Calculated properties

Within transition-state theory on optB88-vdW//r²SCAN+rVV10, the reaction Mo(CO)6 → Mo(CO)5* + CO* at a full inhibitor layer of butylphosphonic acid (bound by BuPO3H2 → PC4H10O3* + ½ H2; 5.9 per nm²) on bare Mo(110) (1.54 nm² cell, gas at 10 Pa) (remark: not checked against measurements; a surface atom is drawn up, over an unknown barrier; from a constrained structure, not a true saddle; its electronic state is in doubt; the inhibitors move aside, over an unknown barrier; with estimated vibrations) is found to have a log10 k_fwd (k_fwd in s⁻¹, adsorbed reactant) at 250 °C of -61.7. Within r²SCAN-D4//PBE0-D3(BJ), the gas-phase reaction SiI3N(C(CH3)(NCH3))(CH3) → SiIN(C(CH3)(NCH3))(CH3) + I2 (remark: not checked against measurements) is found to have a 298 K enthalpy of reaction of 250.6 kJ mol⁻¹.